| Formula | Space group | System | Functional | Result |
|---|---|---|---|---|
| ordered Sc0.5In0.5N | R-3m | uniaxially strained by -0.75% along [0001] | DFT (r2SCAN) | mean high-frequency relative permittivity 8.065 |
| ordered Sn0.5Ge0.5Te | R-3m | - | hybrid DFT (HSE06) | calculated energy gap 0.32 eV |